At the r2SCAN with half a core hole level, an O atom (neighbours Ga at 1.89 Å (which has 4 O), Zn at 1.96 Å (4 O), Zn at 1.99 Å (4 O), Zn at 2.00 Å (4 O)) in glassy InGaZnO4 (defect-free, quenched sample 6, 1 eV broadening, energy scale calibrated to ZnO's measured peak) (remark: such values missed their lab check; a learned potential made the glass) shows an O K-edge XANES onset energy at σ = 0.25 Mb of 533.17 eV, an O K-edge absorption centroid position in the 528–548 eV window of 539.14 eV, a X-ray absorption peak energy E_p (O K edge, 1st of 2 peaks) of 536.1 eV and an O K-edge absorption peak energy (2nd of 2 peaks) of 544.0 eV.